Simulation summary

rhombohedral Ni2BiTe3 (No. 166) by r2SCAN+rVV10 -> states at Fermi level with spin-orbit coupling 0.40 per eV per atom